## NbSe2F (Amm2)
PET-MAD-S 1.6 (machine-learned potential) results
formation energy per atom: -1.25 eV atom⁻¹

## HfMoN2 (P-3m1)
LDA results
formation energy per atom: -1.25 eV atom⁻¹

## Mg2Pb4S5Se (P3m1)
PBE results
formation energy per atom: -0.68 eV atom⁻¹

## Pt2Pb7Sn (Cm)
PBE results
remark: doubtful: it includes the strain energy of another functional's geometry
formation energy per atom: -0.13 eV atom⁻¹